PBE run on Nb3V2N5 [R-3m, no. 166], at 6 GPa finished: D(E) averaged from about 0.2 eV below to about 0.2 eV above E_F = 0.591 states/eV per atom
PBE+D3(BJ) run on BeGeBi2 [P3m1, no. 156] finished: D(E) averaged from about 0.2 eV below to about 0.2 eV above E_F = 0.178 states/eV per atom, ⟨v_F⟩ = 5.102 10⁵ m/s
PBE run on Ge2Si3C3Sn2 [P3m1, no. 156] finished: D(E) averaged from about 0.2 eV below to about 0.2 eV above E_F = 0.111 states/eV per atom
PBEsol run on Pt3PdGe2Si2 [Pm] finished: D(E) averaged from about 0.2 eV below to about 0.2 eV above E_F = 0.267 states/eV per atom